[PBEsol ΔSCF on HSE06 geometries] (001)Si/SiO2 structure (model no. 4), Si atom (bonded to 1 O at 1.67 Å and 3 Si at 2.31 to 2.40 Å; 2.0 Å into the Si from the interface) in a stack (remark: atoms' shifts narrowly missed their lab check; one small model of the interface; the frozen core made Si's shifts 12% too large in test molecules): ΔBE(Si 2p) vs. the mean in the Si interior = 0.72 eV, Si 2p binding-energy shift in the initial-state approximation, referenced to the mean line inside the silicon = 0.49 eV, ΔBE(Si 2p) from final-state screening (vs. silicon interior average) = 0.23 eV
[r²SCAN ΔSCF] diamond cubic Si [Fd-3m], As on Si's site next to Te on Si's site, charge +1, atom: Si with 3 Si at 2.33 to 2.35 Å and 1 Te at 2.59 Å, 2.6 Å from the defect (remark: such values missed their lab check; one k-point can split like atoms by about 0.3 eV; the frozen core may make Si's shifts 10 to 20% too large): Si 2p core-electron binding energy shift (ΔCEBE) relative to the pristine lattice = 0.80 eV, Si 2p initial-state CLS vs. defect-free bulk = 0.87 eV, core-hole screening component of the silicon 2p XPS chemical shift vs. the defect-free crystal = -0.07 eV
[PBEsol ΔSCF on HSE06 geometries] nitrided SiO2 film on a 4H-SiC(11-20) substrate, Si atom (bonded to 1 N at 1.88 Å and 2 C at 2.03 to 2.05 Å; 0.0 Å from the defect's centre; 0.4 Å into the 4H-SiC from the interface) at a Si dangling bond (backed by two C and one N) (charge -1; 0.4 Å into the 4H-SiC from the interface) in a stack (remark: atoms' shifts narrowly missed their lab check; one small model of the interface; the frozen core made Si's shifts 12% too large in test molecules): defect-induced shift in the Si 2p binding energy of the same atom = -1.88 eV, initial-state Si 2p binding energy shift relative to the same atom in the defect-free structure = -1.64 eV, Si 2p ΔBE, final-state part (with defect minus without, same atom) = -0.24 eV